Computed values

KRb2YI6 [R-3] by LAK → harmonic mean of the directional hole effective masses 0.919 mₑ, mixing energy relative to Rb₃YI₆ and K₃YI₆ in the R3̄ structure -6.464 meV/atom